Ca4Hf3O10 member of the Ruddlesden-Popper homologous series, (001)-oriented film under +2% biaxial strain, space group P21/c by GGA-PBEsol (remark: not checked against measurements; the Ruddlesden-Popper cell can't hold tilts that may lower it) → strain energy with respect to the stress-free structure 203.9 meV per formula unit, average in-plane stress (tensile positive) 5.7 GPa
CH3CH(CH2)CH3* dissociating to CH3C(CH2)CH3* + H* on Al/Cu-terminated θ-CuAl2(101) by harmonic transition-state theory on r2SCAN+rVV10//rev-vdW-DF2 (remark: the same calculation in rev-vdW-DF2 missed its lab check on barriers) → log10(k_1/s⁻¹), forward step, T = 200 °C 2.2, log10(k_1/s⁻¹), forward step, T = 300 °C 4.0, log10(k_1/s⁻¹), forward step, T = 400 °C 5.3, 300 °C reverse rate constant per site at unit coverages, log10(k/s⁻¹) 6.5